Calculated properties

Crystal & Space group & Functional & Remark & Pugh ratio (K/G) & Longitudinal speed of sound [km/s] & Transverse elastic wave velocity v$_t$ [km/s] & Mean sound velocity v$_m$ [km/s] & Debye temperature θ$_D$ [K] & Lower limit of lattice thermal conductivity [W/mK] \\
\hline
Cr2NiPt6 & Fmmm & r²SCAN & metallic, and in good metals electrons carry most of the heat & 2.24 & 4.61 & 2.44 & 2.73 & 334 & 0.90 \\
C$_{14}$H$_{12}$CdN$_8$S$_2$ & P$\bar{1}$ & r2SCAN+rVV10 & - & 3.04 & 3.66 & 1.75 & 1.97 & 261 & 0.79 \\
Ba1 Ca2 Mg9 & R$\bar{3}$m & r²SCAN & metallic, and in good metals electrons carry most of the heat & 1.50 & 5.24 & 3.12 & 3.45 & 336 & 0.68 \\
Nb6 V1 W2 & C2/m & r²SCAN & metallic, and in good metals electrons carry most of the heat & 5.24 & 4.85 & 1.89 & 2.15 & 249 & 0.73 \\
Cl3 O12 Y1 & P6$_3$/m & r²SCAN & - & 2.50 & 4.27 & 2.18 & 2.44 & 305 & 0.85 \\
Al3 Ga1 Pt4 & R3 & r²SCAN & metallic, and in good metals electrons carry most of the heat & 2.61 & 4.81 & 2.42 & 2.72 & 331 & 0.90 \\
K1 La1 P2 S6 & P2$_1$/c & r²SCAN & - & 1.94 & 3.82 & 2.11 & 2.35 & 240 & 0.53 \\
Sc7 Zr2 & Cmcm & r²SCAN & metallic, and in good metals electrons carry most of the heat & 1.75 & 5.49 & 3.12 & 3.47 & 356 & 0.78 \\
Mg5 Pd6 Y1 & P2/m & r²SCAN & metallic, and in good metals electrons carry most of the heat & 4.18 & 4.33 & 1.84 & 2.08 & 242 & 0.68 \\
Cl6 Cs2 Ta1 & Fm$\bar{3}$m & r2SCAN+rVV10 & - & 3.30 & 2.34 & 1.09 & 1.22 & 118 & 0.26 \\
C$_2$H$_{16}$N$_4$O$_{18}$P$_2$U$_2$ & P$\bar{1}$ & r2SCAN+rVV10 & - & 2.28 & 3.66 & 1.93 & 2.15 & 296 & 0.89 \\
V2Pd8Au & C2/m & r²SCAN & metallic, and in good metals electrons carry most of the heat & 2.78 & 4.73 & 2.33 & 2.62 & 317 & 0.86 \\